DFT results

* As4Te4(021) slab [P21/c]: r²SCAN+rVV10 ionization energy 4.82 eV